Calculated properties

1. LiSbSe2 (P21/m), neutral Sb interstitial, 32-atom cell: GGA-PBE maximum atomic displacement in the host lattice 3.461 Å
2. Al4GaSb5 (R3m), neutral Ga self-interstitial (Ga_{i}), 40-atom cell: GGA-PBEsol maximum atomic displacement in the host lattice 0.113 Å
3. Co21Mn2B6 (Fm-3m), neutral Mn self-interstitial (Mn_{i}), 29-atom cell: GGA-PBEsol maximum atomic displacement in the host lattice 0.100 Å
4. Zn3MgS2Se2 (P3m1), neutral Se self-interstitial (Se_{i}), 32-atom cell: GGA-PBE maximum atomic displacement in the host lattice 0.990 Å
5. CuCaP (P63/mmc), neutral P self-interstitial (P_{i}), 24-atom cell: GGA-PBEsol maximum atomic displacement in the host lattice 1.054 Å
6. Sr2CuO3 (Immm), neutral O vacancy (next to 2 Cu), 30-atom cell: GGA-PBE maximum atomic displacement in the host lattice 0.158 Å
7. Al7GaN8 (Pmm2), neutral H interstitial (H_{i}), 32-atom cell: GGA-PBEsol maximum atomic displacement in the host lattice 0.165 Å
8. Ti4C3N (Pm-3m), neutral O interstitial (O_{i}), 32-atom cell: GGA-PBEsol maximum atomic displacement in the host lattice 0.214 Å
9. NbSi2C3 (P3m1), neutral Nb interstitial, 24-atom cell: r²SCAN maximum atomic displacement in the host lattice 0.961 Å
10. Fe2KS3 (Cmcm), neutral Fe self-interstitial (Fe_{i}), 24-atom cell: GGA-PBEsol (remark: doubtful) maximum atomic displacement in the host lattice 0.691 Å
11. Sn2S3Se (Ima2), neutral H interstitial (H_{i}), 24-atom cell: GGA-PBE maximum atomic displacement in the host lattice 0.246 Å
12. MoVN2 (P-3m1), neutral H interstitial (H_{i}), 36-atom cell: GGA-PBEsol maximum atomic displacement in the host lattice 0.058 Å
13. Nb2YLaO8 (C2), neutral O vacancy (V_{O}) (site 3 of 4), 24-atom cell: r²SCAN maximum atomic displacement in the host lattice 0.283 Å
14. Pt2Al3 (P-3m1), neutral O interstitial, 30-atom cell: GGA-PBEsol maximum atomic displacement in the host lattice 0.289 Å
15. Cu2InGaO4 (P2/m), neutral Cu interstitial, 32-atom cell: GGA-PBEsol maximum atomic displacement in the host lattice 0.475 Å
16. Cr2O3 (R-3c), neutral H interstitial, 40-atom cell: GGA-PBEsol maximum atomic displacement in the host lattice 0.405 Å
17. Ga3InN4 (P63mc), neutral Ga self-interstitial (Ga_{i}), 48-atom cell: r²SCAN maximum atomic displacement in the host lattice 1.201 Å
18. ZnMgO2 (R-3m), neutral O self-interstitial (O_{i}), under -1.6% of biaxial strain in the (0001) plane ({111} on the underlying cubic axes), 28-atom cell: GGA-PBE maximum atomic displacement in the host lattice 0.624 Å
19. HfTiZr2Si4O16 (C2), neutral O vacancy (site 3 of 8), 24-atom cell: GGA-PBE maximum atomic displacement in the host lattice 0.219 Å
20. Si6C5Ge (P1), neutral Si vacancy (V_{Si}) (site 4 of 6), 24-atom cell: GGA-PBEsol maximum atomic displacement in the host lattice 0.439 Å
21. LiNbO2 (P63/mmc), neutral O interstitial, 32-atom cell: r²SCAN maximum atomic displacement in the host lattice 0.205 Å
22. Zr3GeO8 (I-42m), neutral O vacancy (4-fold site), 24-atom cell: GGA-PBEsol maximum atomic displacement in the host lattice 0.306 Å
23. Al2GaInY2N6 (P1), neutral N vacancy (V_{N}) (site 1 of 6), 36-atom cell: GGA-PBE maximum atomic displacement in the host lattice 0.422 Å
24. La2NCl3 (Ibam), neutral Cl self-interstitial (Cl_{i}), 24-atom cell: GGA-PBEsol maximum atomic displacement in the host lattice 2.861 Å
25. NaCl-type ScP, neutral O interstitial (O_{i}), 32-atom cell: GGA-PBEsol maximum atomic displacement in the host lattice 0.409 Å
26. GaInS3 (R32), neutral S self-interstitial (S_{i}), 30-atom cell: GGA-PBE maximum atomic displacement in the host lattice 0.747 Å
27. ZnMg2O3 (P-3m1), neutral H interstitial (H_{i}), under +3% of biaxial strain in the (0001) plane ({111} on the underlying cubic axes), 24-atom cell: GGA-PBEsol maximum atomic displacement in the host lattice 0.299 Å
28. InSc4YN6 (C2), neutral F interstitial (F_{i}), 36-atom cell: GGA-PBE maximum atomic displacement in the host lattice 0.358 Å
29. Ga4CaO7 (C2/c), neutral O vacancy (V_{O}) (site 1 of 4), 24-atom cell: GGA-PBE maximum atomic displacement in the host lattice 0.334 Å
30. Zr3Hf3C2N2 (P1), neutral N self-interstitial (N_{i}), 30-atom cell: LDA maximum atomic displacement in the host lattice 0.099 Å
31. HfCrCuSe4 (P2/m), neutral Se self-interstitial (Se_{i}), 28-atom cell: GGA-PBEsol maximum atomic displacement in the host lattice 0.233 Å
32. TiZrSiGe (Pm), neutral C interstitial (C_{i}), 32-atom cell: GGA-PBEsol maximum atomic displacement in the host lattice 0.151 Å